Computed values

- ScTiSnN (P63mc), Ti(Sn)^×, 32-site supercell: LDA average DOS within approximately ±0.4 eV of the Fermi level 0.593 states/eV per atom
- ZrWGe (Pnma): HSE06 calculated bandgap 0.00 eV
- MgNiO3 (R-3): HISS calculated smallest direct gap 3.952 eV
- Na2Al2SSe3 (C2), Br substituting for S, 1 in 6: HSE06 (remark: doubtful: it includes the strain energy of another functional's geometry) ΔE_sub 2.28 eV
- Ag5Se4 (I4/m), (101) facet, 11.8 Å slab: r²SCAN (remark: doubtful: the cells may differ in a second way, such as a distortion that only some of them made, so their differences needn't come from the stated change) work function Φ 5.41 eV
- TaMoS2Te2 (Pm): HSE06 calculated bandgap 0.00 eV
- LiLuS2 (R-3m), Vac(Li)^×, 28-atom supercell, referenced to the pure elements: r²SCAN energy of formation 3.74 eV
- CoPtSn8 (C222): PBEsol formation energy -0.22 eV/atom
- ZrTiSn2Se8 (P3m1), Vac(Se)^× (site 8 of 8), 48-site supercell: rVV10 (remark: doubtful: the moment doesn't fit the electron count, so bands are partly filled on this k-mesh) calculated energy gap between occupied and unoccupied states 0.000 eV
- A15 Fe (Pm-3n), (001) surface, 5.0 Å film: r2SCAN+rVV10 (remark: doubtful: it includes the strain energy of another functional's geometry) surface energy γ 2.71 J/m^2; vs experimental value: Fe (Im-3m): mean surface energy 1.95 J/m² (in ultra high vacuum or helium)
- Sb4Te3 (R-3m), (11-20) facet, 4.3 Å slab: r²SCAN (remark: doubtful) work function Φ 4.50 eV
- lithium cyanide (Pnma), (010) facet, 9.1 Å slab: PBEsol IP 7.66 eV